DFT results

We ran PBEsol ΔSCF on r2SCAN+rVV10 geometries on an N atom (bonded to 2 C and Ti, and to Mg of the surface; N-C 1.46 Å, N-Ti 1.96 Å, N-surface Mg 2.36 Å) of intact adsorbed Ti(NMe2)4 on bare (100) face of MgO (coverage 0.71 per nm²) (remark: its lab check passed, but had no case like this) and found that its binding energy E_b of the nitrogen 1s level with respect to the vacuum level of the surface without adsorbates (calibrated to one measured line) is 402.95 eV.
When a surface Ge atom (bonded to 3 Ge, and to F of the adsorbate; 0.6 Å below the adsorbate-free surface's top heavy atom) beside reacted XeF2 (split into Xe (with no bond to the surface) and 2 × F (on Ge)) on clean Ge(100)-p(2×2) surface with asymmetric dimers (coverage 0.78 per nm²) is calculated with r2SCAN ΔSCF on r2SCAN+rVV10 geometries (remark: its lab check passed, but had no case like this; a 3p hole stands in for the 3d one; other products may be lower), the binding energy E_b of the germanium 3d5/2 level with respect to the vacuum level of the surface without adsorbates (calibrated to one measured line) is 34.51 eV, the Ge 3d5/2 BE shift from the substrate signal is 0.71 eV, the Ge 3d5/2 core-level shift excluding final-state screening, relative to the same line of the substrate is 0.47 eV and the relaxation contribution to the Ge 3d5/2 chemical shift with respect to the substrate peak is 0.24 eV.
When MnCp2 adsorbed on hydroxylated α-Al2O3(0001), with 15.3 bridging OH per nm² (coverage 0.73 per nm², intact) is calculated with r2SCAN+rVV10 (remark: not checked against measurements), the adsorption energy, negative when adsorption is favourable is -0.74 eV.
When polar orthorhombic (Pca21) ZrO2 with Mo on 12.5% of the cation sites and compensating vacancies on 6.25% of the cation sites (stress-free, one quasi-random Zr26Mo4O64 cell, single domain, axis 1 the long one and 3 along the polarization as counted from fluorite) is calculated with HSE06 hybrid DFT (remark: not checked against measurements; the polar phase is strongly distorted), the C11 is 189 GPa, the C22 is 310 GPa, the C33 is 313 GPa, the C23 is 112 GPa, the C13 is 57 GPa and the C12 is 85 GPa.